First-principles data

At the transition-state theory on HSE06-D3(BJ)//r2SCAN+rVV10 level, the reaction Ru(chd)(CO)2* + H2 → Ru(chd)(CO)(H2)* + CO on Ru(chd)(CO)3-dosed a-Al2O3, 7.2 OH/nm², i.e. Ru(chd)(CO)3 → Ru(chd)(CO)2* + CO (in-plane cell area 1.11 nm², pressure of the gas 10 Pa) (remark: not checked against measurements; one patch of a glass that a learned potential made; the ligand could probably leave far faster unaided; the slab has a lower form) shows a log10(r_net / s⁻¹) per site at 150 °C, competing reactions neglected of -15.9, a log10(r_net / s⁻¹) per site at 250 °C, competing reactions neglected of -11.9, a log10(r_net / s⁻¹) per site at 350 °C, competing reactions neglected of -9.1 and a log10(r_net / s⁻¹) per site at 450 °C, competing reactions neglected of -7.1.